First-principles data

Calculations on an isolated pair of neutral H and Ga atoms (lowest electronic state found, positive if the Ga end is positive) with scalar-relativistic r2SCAN yield a dipole moment at a separation of 1.2 Å of -1.47 D and a dipole moment at a separation of 1.3 Å of -1.11 D. Calculations on the Al(C2H5)F2* fragmentation step giving AlF2* + C2H5* on a NiAl(110) slab with an Al/Ni mixed termination with rev-vdW-DF2 (remark: this method puts whole depositions too far uphill) yield a reaction energy for separately adsorbed reactants and products of 0.65 eV. With r2SCAN+rVV10//rev-vdW-DF2, we obtain for the reaction Mo((CH3)3CN)2(CH3NCH2)(N(CH3)2)* → Mo((CH3)3CN)2(N(CH3)2)* + CH3NCH2* on Mo/N-terminated β-Mo2N(001) (remark: the same calculation in rev-vdW-DF2 missed its lab check; the program warned about an electronic state; no saddle, and the path may rise further) an activation energy along the proposed path, from the adsorbed reactant of 0.19 eV. With PBEsol on HSE06 geometries, we obtain for Ga on Si's site next to Sn on Si's site in diamond cubic Si in Fd-3m (charge 0, spin 1/2, about C3v symmetry, nucleus: Si with 4 Si at 2.35 to 2.36 Å, 5.97 Å from the atom with the most spin, mean of 3 alike) (remark: probably depends on the cell's size) an integrated spin magnetization in the atom's Voronoi volume of 0.023 electrons. With r2SCAN+rVV10, we obtain for the band of the O-H stretch of weakly hydrogen-bonded OH bonded to two Al (mixed with the O-H stretch of OH bonded to two Al; one mode per cell) at the reacting site after the step O-H* + SiH2Cl2 → O-SiH2Cl* + HCl on hydroxylated α-Al2O3(0001) surface with 15.3 bridging OH groups per nm² (1.4 nm² cell) (remark: such values missed their lab check in r2SCAN+rVV10; the product may have lower forms; rough for a hydrogen-bonded group) an anharmonic wavenumber estimated from a Morse potential of 3595 cm⁻¹. With optB88-vdW//rev-vdW-DF2, we obtain for the reaction Ru(chd)(CO)3* → Ru(cyclo[CH2CHCHCHCHCH])(CO)3* + H* on Ru/Si-terminated CsCl-type RuSi(110) (chd: 1,3-cyclohexadiene) (remark: this method puts whole depositions too far uphill) a reaction energy for separately adsorbed reactants and products of -0.96 eV. With rev-vdW-DF2 on r2SCAN+rVV10 geometries, we obtain for the reaction Si-O + NH3 → Si-NH2 + H-O of one molecule with one Si-O bond in a-Al2SiO5 (at one 1.57 Å bond picked as typical, with the attacked Si bonded to 4 O, and the leaving O to 1 Si and 1 Al at an angle of 162° to the bond) (remark: the same calculation in r2SCAN+rVV10 missed its lab check on reaction energies; a learned potential made the glass; other bonds change too; the search is unsure in glasses with a metal; the attacked bond doesn't fully break) a reaction energy ΔE referenced to the isolated molecule and the bare glass, negative if favorable of 1.00 eV. With rev-vdW-DF2//r2SCAN+rVV10, we obtain for the reaction NH2(surface) + HF(g) → F(surface) + NH3(g) on AlN(0001) with every outermost Al singly capped (NH2:NH3 = 3:1), following NH2 → F ligand exchange at 3.0 nm⁻² (1.00 nm² cell) (remark: not checked against measurements; the polar slab has an unscreened field) an average ΔE of reaction over the coverage range from zero to the present coverage of -1.57 eV and an avg. reaction energy, initial coverage 1.0 nm⁻², final coverage as stated of -1.53 eV.